Task: estimate the PBEsol result for Pb6S3Se2Te (C2/m).
Answer: E_f -0.50 eV atom⁻¹

Task: estimate the LDA result for K3Mg2CdF9 (P-3m1) (remark: doubtful: it includes the strain energy of another functional's geometry).
Answer: E_f -3.23 eV atom⁻¹

Task: estimate the PBE result for Hf3ZrNb2C3N3 (Pm).
Answer: E_f -1.33 eV atom⁻¹

Q: What does rev-vdW-DF2 give for a sheet of Sn2SSe3 (P21/m) (1 layer)?
A: The E_f is -0.30 eV atom⁻¹.

Q: What does r2SCAN give for Ir3Te2Se4 (Cm)?
A: The E_f is -0.39 eV atom⁻¹.

Task: estimate the AM05 result for Mn2V2O7 (C2/m).
Answer: E_f -2.15 eV atom⁻¹

Task: estimate the LDA result for a sheet of Ge2WCrTe6 (R3) (1 layer) (remark: doubtful: it includes the strain energy of another functional's geometry).
Answer: E_f 0.20 eV atom⁻¹

Q: What does SevenNet-l3i5 (machine-learned potential) give for CrFeTe2 (P-3m1)?
A: The E_f is -0.02 eV atom⁻¹.

Task: estimate the PBEsol result for Hg2ZnTe3 (Imm2) (remark: doubtful: it includes the strain energy of another functional's geometry).
Answer: E_f -0.20 eV atom⁻¹

Task: estimate the MACE-MPA-0 (machine-learned potential) result for VMo3N4 (P6_3/mmc).
Answer: E_f -0.52 eV atom⁻¹

Q: What does PBE give for ordered Cs2Sb1.5AsP0.5 (Cm)?
A: The E_f is -0.41 eV atom⁻¹.

Task: estimate the SevenNet-0 (machine-learned potential) result for a two-dimensional (2D) nanosheet of alpha-PbO (1L nanosheet) (remark: doubtful: it includes the strain energy of another functional's geometry).
Answer: E_f -1.15 eV atom⁻¹